[r2SCAN+rVV10] RbLiSnSe3 (P21/m): nearest-neighbour Li–Se distance = 2.50 Å, nearest-neighbour Sn–Se distance = 2.62 Å, nearest-neighbour Rb–Se distance = 3.45 Å
[r2SCAN] AuScO2 (P6_3/mmc): nearest-neighbour Au–O distance = 2.04 Å, nearest-neighbour Sc–O distance = 2.12 Å
[r2SCAN+rVV10] BaSrCa2Cl8 (P2/m): nearest-neighbour Ca–Cl distance = 2.71 Å, nearest-neighbour Sr–Cl distance = 2.86 Å, nearest-neighbour Ba–Cl distance = 3.02 Å
[r2SCAN] Hf6MnAu2 (Pmc2_1): nearest-neighbour Hf–Mn distance = 2.52 Å, nearest-neighbour Hf–Au distance = 2.87 Å
[r2SCAN] TbCd3 (Cmcm): first-neighbor distance r(Cd–Cd) = 2.99 Å, nearest-neighbour Tb–Cd distance = 3.17 Å
[r2SCAN] Ce2PtSi2 (C2/m): first-neighbor distance r(Si–Si) = 2.37 Å, nearest-neighbour Pt–Si distance = 2.45 Å, nearest-neighbour Ce–Pt distance = 3.05 Å, nearest-neighbour Ce–Si distance = 3.06 Å
[r2SCAN] SnTa(PO4)3 (R3c): nearest-neighbour P–O distance = 1.51 Å, nearest-neighbour Ta–O distance = 1.95 Å, nearest-neighbour Sn–O distance = 2.00 Å
[r2SCAN] Pd8SnSi2 (C2/m): nearest-neighbour Pd–Si distance = 2.39 Å, nearest-neighbour Pd–Sn distance = 2.67 Å
[r2SCAN+U] Tl2AgCuF8 (P-1): nearest-neighbour Cu–F distance = 1.87 Å, nearest-neighbour Tl–F distance = 2.25 Å, nearest-neighbour Ag–F distance = 2.27 Å
[r2SCAN] Ti2MnCo (P4/mmm): nearest-neighbour Ti–Mn distance = 2.54 Å, nearest-neighbour Ti–Co distance = 2.59 Å
[r2SCAN+U] Sr2ZrWO6 (P-1): nearest-neighbour W–O distance = 2.01 Å, nearest-neighbour Zr–O distance = 2.08 Å, nearest-neighbour Sr–O distance = 2.55 Å
[r2SCAN+rVV10] BaTe2 (C2/m): first-neighbor distance r(Te–Te) = 2.83 Å, nearest-neighbour Ba–Te distance = 3.53 Å
[r2SCAN] Ir2Zn (C2/m): nearest-neighbour Ir–Zn distance = 2.60 Å, first-neighbor distance r(Ir–Ir) = 2.65 Å
[r2SCAN+U+rVV10] AgNiBr6 (P-1): nearest-neighbour Ni–Br distance = 2.50 Å, nearest-neighbour Ag–Br distance = 2.51 Å, first-neighbor distance r(Br–Br) = 2.53 Å
[r2SCAN] SrPd2Zn3 (Cmcm): nearest-neighbour Pd–Zn distance = 2.53 Å, first-neighbor distance r(Zn–Zn) = 2.53 Å, nearest-neighbour Sr–Zn distance = 3.24 Å
[r2SCAN+U] Na2CeYO4 (P2/m): nearest-neighbour Y–O distance = 2.29 Å, nearest-neighbour Ce–O distance = 2.38 Å, nearest-neighbour Na–O distance = 2.52 Å
[r2SCAN+rVV10] RbNaMgCl4 (P2_1/m): nearest-neighbour Mg–Cl distance = 2.30 Å, nearest-neighbour Na–Cl distance = 2.77 Å, nearest-neighbour Rb–Cl distance = 3.14 Å
[r2SCAN] YPdBi (P6_3mc): nearest-neighbour Pd–Bi distance = 2.84 Å, nearest-neighbour Y–Pd distance = 2.93 Å
[r2SCAN] NiSiSb (P21/c): nearest-neighbour Ni–Si distance = 2.30 Å, nearest-neighbour Ni–Sb distance = 2.57 Å
[r2SCAN+U] Co3O2F4 (P-1): nearest-neighbour Co–O distance = 1.75 Å, nearest-neighbour Co–F distance = 1.99 Å
[r2SCAN] ZrPt6Zn5 (Cmmm): nearest-neighbour Pt–Zn distance = 2.64 Å, nearest-neighbour Zr–Pt distance = 2.76 Å
[r2SCAN+rVV10] BaOsCl6 (R-3m): nearest-neighbour Os–Cl distance = 2.33 Å, nearest-neighbour Ba–Cl distance = 3.29 Å
[r2SCAN] Y4ZnSe3 (Pm-3m): nearest-neighbour Y–Se distance = 2.89 Å, nearest-neighbour Y–Zn distance = 2.89 Å
[r2SCAN+rVV10] C10H8N2O4S (P-1): nearest-neighbour H–O distance = 1.01 Å, nearest-neighbour H–N distance = 1.05 Å, nearest-neighbour C–H distance = 1.08 Å, nearest-neighbour C–N distance = 1.15 Å, first-neighbor distance r(C–C) = 1.37 Å, nearest-neighbour O–S distance = 1.44 Å